DFT results

formula, symmetry, method, remark, ΔH_mix relative to Zr4N3 (Cmmm) and Zr4C3 (Cmmm) [meV per atom]
orthorhombic Zr4CN2, Imma, vdW-DF-C09, doubtful: it includes the strain energy of another functional's geometry, -16.50